InAl7P2As6 in Pm was studied in hybrid DFT (HSE06), where its electron effective mass equals 0.31 electron masses.
monoclinic CoAgRu6 in P2/m was studied in WC, where its magnetic moment equals 0.18 μB per atom.
tetragonal Mn4CoPtNi4 in P4/m (under biaxial strain of +2% in the (001) plane) was studied in DFT-PBEsol (remark: not the ground state), where its density of states within about 0.2 eV of the Fermi level equals 1.009 states/eV per atom, its spin polarisation near the Fermi level equals 24.87 %, its largest spin moment on one atom equals 3.084 μB, its energy relative to the unstrained cell equals 5.669 meV/atom and its mean in-plane stress, positive in tension equals 3.543 GPa.
Within SevenNet-l3i5 (machine-learned potential), rhombohedral Mg2Co3Ga in R-3m is found to have a bulk modulus of 104 GPa.
trigonal KLi2LaBi2 in P-3m1 was studied in DFT (r2SCAN), where its bulk modulus equals 24 GPa.
Within r2SCAN+D4, tetragonal Yb4Sb2O in I4/mmm (constrained to the Yb4As2O lattice) (remark: 4f levels left out) is found to have a theoretical smallest direct gap of 0.919 eV.
Ta2NbW5 in Fmm2 was studied in rev-vdW-DF2, where its density of states within about 0.4 eV of the Fermi level equals 0.534 states/eV per atom.
Within HISS, Hf2CuCo3 in P63/mmc is found to have a theoretical band gap of 0.00 eV.